{"compound": "GaN", "system": "calcium-for-gallium substitution neighboring a fluorine-for-nitrogen substitution, charge state +1, Cs symmetry", "method": "DFT (r2SCAN)", "mean distance from F to 2 Ga neighbours (for the defect's F) [Å]": 2.123, "net spin moment [μB]": 0}